Calculated properties

The point defect Vac_O in monoclinic hafnium zirconate in Pc (polar orthorhombic phase, Hf and Zr in alternate (001) planes, charge +2, on the O site with 2 Hf at 2.04 to 2.14 Å and 1 Zr at 2.17 Å, atom: Hf with 6 O at 2.04 to 2.17 Å, 2.3 Å from the defect) was studied in PBEsol ΔSCF on r²SCAN geometries (remark: such values missed their lab check, which had only other elements; the frozen core may make Hf's shifts 10 to 20% too large), where its Hf 4f core-level shift (CLS) referenced to the ideal bulk crystal equals 0.46 eV.